* Zr2Ni2Zn in P4/mbm: DFT-r2SCAN density of states at the Fermi level 0.77 per eV per atom
* hexagonal Zr6RhIn2 in P-62m: DFT-r2SCAN net spin moment 0.15 μB per atom